TiNb2CN2 (I4mm) by HSE03 -> near-Fermi-level density of states (DOS, window half-width ≈ 0.2 eV) 0.334 states/eV per atom
AuAl (P63/mmc), on the lattice of AuSn by DFT (r2SCAN) -> near-Fermi-level density of states (DOS, window half-width ≈ 0.2 eV) 0.491 states/eV per atom, average Fermi velocity 8.979 10⁵ m/s, direction-averaged Drude plasma frequency 7.285 eV, unscreened plasma energy in the basal plane 7.474 eV, ħω_p,c 6.891 eV, ρ × λ (directional average) 9.694 10⁻¹⁶ Ω m²
NbW3 (Immm) by rev-vdW-DF2 -> near-Fermi-level density of states (DOS, window half-width ≈ 0.2 eV) 0.396 states/eV per atom, average Fermi velocity 7.773 10⁵ m/s
W2IrRh (P4/mmm) by r²SCAN+SOC -> near-Fermi-level density of states (DOS, window half-width ≈ 0.2 eV) 0.449 states/eV per atom, average Fermi velocity 6.836 10⁵ m/s
HfMo2Si6 (C222) by MS2 (remark: doubtful: the average over energy may be far from the value at the Fermi level itself, and can even change the other way) -> near-Fermi-level density of states (DOS, window half-width ≈ 0.2 eV) 0.242 states/eV per atom
Nb2Pt (I4/mcm) by DFT (r2SCAN) -> near-Fermi-level density of states (DOS, window half-width ≈ 0.2 eV) 0.861 states/eV per atom, direction-averaged Drude plasma frequency 3.556 eV, unscreened plasma energy in the basal plane 3.437 eV, ħω_p,c 3.783 eV, ρ × λ (directional average) 13.60 10⁻¹⁶ Ω m², ab-plane ρ × λ 14.41 10⁻¹⁶ Ω m²
AgBrCl (P2_1/m) by vdW-DF3-opt2 -> near-Fermi-level density of states (DOS, window half-width ≈ 0.2 eV) 0.713 states/eV per atom
SrAl2 (I4_1/amd), on the lattice of SrZn2 by hybrid DFT (HSE06) -> near-Fermi-level density of states (DOS, window half-width ≈ 0.2 eV) 0.526 states/eV per atom
Cu3Au-type MnNi3, -2% uniaxial strain along [001] by DFT (r2SCAN) -> near-Fermi-level density of states (DOS, window half-width ≈ 0.2 eV) 0.485 states/eV per atom, average Fermi velocity 4.664 10⁵ m/s, spin polarisation of the electronic states near the Fermi level -24.30 %, largest single-site spin moment (m_max) 3.610 μB, strain energy 2.350 meV/atom, uniaxial stress σ (positive in tension) -3.220 GPa; vs experiment: unstrained MnNi3 (Pm-3m): ordered moment 3.18 μB (powder, for Mn, ordered, W = 0.905, neutron diffraction)
Mo2Ge (P-3m1) by DFT-LDA -> near-Fermi-level density of states (DOS, window half-width ≈ 0.2 eV) 0.729 states/eV per atom, average Fermi velocity 5.699 10⁵ m/s
Y2Sb (P4/nmm) by DFT (PBEsol) -> near-Fermi-level density of states (DOS, window half-width ≈ 0.2 eV) 0.787 states/eV per atom, shear modulus (VRH average) 39.12 GPa, Young's modulus (Voigt–Reuss–Hill average) 98.29 GPa, C11 105.1 GPa, C12 47.91 GPa, C13 36.96 GPa
Ir2Ni (P-3m1), +2% uniaxial strain along [11-20] by DFT (PBEsol) -> near-Fermi-level density of states (DOS, window half-width ≈ 0.2 eV) 1.312 states/eV per atom, average Fermi velocity 3.881 10⁵ m/s, largest single-site spin moment (m_max) 0.000 μB, strain energy 7.685 meV/atom, uniaxial stress σ (positive in tension) 9.098 GPa
BaAlAu2Ga (I-4m2), on the lattice of BaMgAu2Ga by DFT (PBEsol) -> near-Fermi-level density of states (DOS, window half-width ≈ 0.2 eV) 0.583 states/eV per atom, direction-averaged Drude plasma frequency 5.132 eV, unscreened plasma energy in the basal plane 5.716 eV, ħω_p,c 3.697 eV, ρ × λ (directional average) 12.37 10⁻¹⁶ Ω m², ab-plane ρ × λ 10.14 10⁻¹⁶ Ω m²
GePb2C2Sn (I-4m2) by HISS -> near-Fermi-level density of states (DOS, window half-width ≈ 0.2 eV) 0.333 states/eV per atom
NiCu4 (I4/m), on the lattice of TiCu4 by DFT (PBEsol) -> near-Fermi-level density of states (DOS, window half-width ≈ 0.2 eV) 0.469 states/eV per atom
TaVC (Cm) by hybrid DFT (HSE06) -> near-Fermi-level density of states (DOS, window half-width ≈ 0.2 eV) 0.292 states/eV per atom
CdY2ScC (P4/mmm) by WC -> near-Fermi-level density of states (DOS, window half-width ≈ 0.2 eV) 0.854 states/eV per atom
TiSn2 (I4/mmm) by r²SCAN+rVV10+SOC -> near-Fermi-level density of states (DOS, window half-width ≈ 0.2 eV) 0.991 states/eV per atom, average Fermi velocity 4.231 10⁵ m/s
VRu2 (Immm), on the lattice of VNi2 by DFT-LDA -> near-Fermi-level density of states (DOS, window half-width ≈ 0.2 eV) 1.118 states/eV per atom, average Fermi velocity 4.299 10⁵ m/s
Sr2Cd4AlInSi2 (C2), at 1 GPa by HISS -> near-Fermi-level density of states (DOS, window half-width ≈ 0.2 eV) 0.183 states/eV per atom
V5Pb (Cmmm) by DFT (PBEsol) -> near-Fermi-level density of states (DOS, window half-width ≈ 0.2 eV) 0.918 states/eV per atom
MgAu3B (Pm-3m) by BLYP -> near-Fermi-level density of states (DOS, window half-width ≈ 0.2 eV) 0.293 states/eV per atom
Ti2TaSi2 (P4/mbm) by MS-PBEl -> near-Fermi-level density of states (DOS, window half-width ≈ 0.2 eV) 0.435 states/eV per atom
MgSc2Ag (Fm-3m), on the lattice of MgY2Ag by DFT (PBEsol) -> near-Fermi-level density of states (DOS, window half-width ≈ 0.2 eV) 1.268 states/eV per atom, average Fermi velocity 2.659 10⁵ m/s, direction-averaged Drude plasma frequency 3.808 eV, ρ × λ (directional average) 11.99 10⁻¹⁶ Ω m²